[MACE-MPA-0 (machine-learned potential)] LaRh2NiB (#123): wavenumber of the lowest-lying optical phonon at the Brillouin zone centre (negative if imaginary) = 16.27 cm^-1
[PBEsol] Ge5Si7 (#156): formation energy per atom = 0.02 eV per atom
[HSE06] W2GaC (#194), at 1.5 gigapascals: computed bandgap = 0.00 eV
[PET-OMat-S+D3(BJ) (machine-learned potential)] Cd2ZnSe3 (#9): highest Gamma-point phonon wavenumber of the calculated cell = 212.6 cm^-1
[EAM (force field)] Pd5Ag (P4/mmm): volume per atom = 15.1 Å^3/atom
[PBEsol] KCuI2 (#122) (remark: doubtful: it relaxed to a cell whose proportions differ from the given one's by over 8%): orientationally averaged effective hole mass (harmonic average) = 0.742 mₑ, elastic constant C11 = 37.22 GPa, elastic constant C12 = 18.68 GPa, elastic constant C13 = 12.86 GPa, elastic constant C33 = 11.87 GPa
[PBEsol] KNaH4N2 (Pm) (remark: doubtful: the cell and its end members may not have kept one structure): mixing enthalpy with respect to P21/m KH2N and P21/m NaH2N = 21.87 meV per atom
[PBEsol] YCo2SiP (#107): magnetization M = 0.10 μ_B/atom
[HSE06] FrOsF6 (R-3m), -1% biaxial strain in the (10-10) plane: magnetization M = 0.38 μ_B/atom
[PBEsol] NaLiCdTiO4 (I-4), +1.5% biaxial strain in the (001) plane: strain energy per atom = 0.794 meV per atom, avg. in-plane stress (+ = tension) = 0.630 GPa
[HSE06] CsKNaAu3Bi2 (R3m): highest Gamma-point phonon wavenumber of the calculated cell = 159.8 cm^-1, mixing enthalpy with respect to R-3m CsNa2Au3Bi2 and R-3m CsK2Au3Bi2 = 11.17 meV per atom
[TM] NbPd2 (Immm): formation energy per atom = -0.43 eV per atom
[rev-vdW-DF2] ordered Sn0.5Ge0.5S0.5Te0.5 (#6), (100) biaxial strain, ε = -0.5%: volume per atom = 28.9 Å^3/atom
[PBEsol] ZrMo2B2 (#139) (remark: doubtful: the cell is unstable against strain in DFT): elastic constant C11 = 289.1 GPa, elastic constant C12 = 335.5 GPa, elastic constant C13 = 123.5 GPa, elastic constant C33 = 488.2 GPa, elastic constant C44 = 149.7 GPa
[PET-OMat-S (machine-learned potential)] TaZrWMo (#99): volume per atom = 17.8 Å^3/atom
[LDA] ZrCu3S4 (#215): formation energy per atom = -0.65 eV per atom
[PBEsol] ordered In0.4Al0.6P (#119), at 1 gigapascals: volume per atom = 22.0 Å^3/atom
[HSE06] MgBeGe2P4 (#82), (001) biaxial strain, ε = -2.4%: computed lowest direct bandgap = 2.050 eV, strain energy per atom = 9.622 meV per atom, avg. in-plane stress (+ = tension) = -3.368 GPa
[r2SCAN] BaMg2As2O8 (#148), at 6 gigapascals: computed bandgap = 4.59 eV
[LDA] BAl3P3As (Pmm2): average electron effective mass = 0.39 mₑ
[GW (G₀W₀@PBE)] AuC2N3 (#63), (001) biaxial strain, ε = +1.2%: computed bandgap = 4.05 eV
[r²SCAN+SOC] ZnCd2Al2Se6 (#1) (remark: doubtful: it includes the strain energy of another functional's geometry): formation energy per atom = -0.87 eV per atom
[RPA@r²SCAN] scheelite ScVO4: formation energy per atom = -2.99 eV per atom
[r2SCAN] wurtzite CdO, -1% uniaxial strain parallel to [1-100]: unit cell dimension c = 5.695 Å, volumetric mass density = 6.476 g/cm3, mean nearest-neighbor separation = 2.199 Å, shortest center-to-vertex distance in the Cd coordination polyhedron = 2.199 Å, longest Cd–X distance (X = first-shell neighbor) = 2.226 Å, average Poisson strain = 0.491 % [measured: unstrained CdO (Fm-3m): density 8.15 g/cm³ (293 K, crystalline)]